KV3O5 in P21
functional: r2SCAN+U
ρ_calc: 4.20 g cm⁻³
formation energy with respect to competing phases: 4 meV/atom